Simulation summary

* the gas-phase reaction VO(OiPr)3 + NH3 → VO(NH2)(OiPr)2 + iPrOH: r2SCAN-D4//PBE0-D3(BJ) (remark: not checked against measurements; the barrier from the reactants' complex may be much higher) activation enthalpy at 298 K (one step, from separated reactants) 71.6 kJ/mol
* gas-phase reaction HfCl4 + HOSiH2OSiH2OH → Hf(OSiH2OSiH2OH)Cl3 + HCl, path: direct proton transfer from the second OH; second reactant: a molecular model of a pair of neighbouring silanols; surface modeled: silica: ωB97M-V//ωB97X-D3(BJ) (remark: not checked against measurements; the saddle lies below the separated products) activation enthalpy at 298 K (from separated reactants, singlet path) -68.4 kJ/mol
* the gas-phase reaction As(NiPr2)3 → AsH(NiPr2)2 + iPrN=CMe2: r2SCAN-D4//PBE0-D3(BJ) (remark: not checked against measurements) activation enthalpy at 298 K (one step) 233.4 kJ/mol
* ligand-exchange pathway from SiH₂Cl₂ + Zn(C₂H₅)₂ to SiHCl₂CH₂CH₃ + ZnH(C₂H₅) in the gas phase: r2SCAN-D4//ωB97X-D3(BJ) (remark: not checked against measurements) activation enthalpy at 298 K (from separated reactants, singlet path) 86.5 kJ/mol